First-principles data

| Compound | Space group | Case | Theory | Remark | ⁵⁵Mn isotropic hyperfine coupling constant [MHz] | ⁵⁵Mn dipolar HFC constant (A∥ − A_iso)/2 [MHz] |
|---|---|---|---|---|---|---|
| monoclinic HfO2 | P21/c | Mn on Hf's site, charge -1, spin 2, about C1 symmetry, nucleus: Mn with 6 O at 1.88 to 2.26 Å, part of the defect and with the most spin | DD-PBE0 on HSE06 geometries | transition-metal guests' couplings missed their lab check; the orbital term is left out, and may be large | -132 | 30.5 |
| Si (silicon) | - | Mn_Si, charge -2, spin 5/2, about Td symmetry, nucleus: Mn with 4 Si at 2.43 to 2.44 Å, part of the defect and with the most spin | HSE06 | transition-metal guests' couplings missed their lab check; the orbital term is left out, and may be large | -47.9 | 0.00 |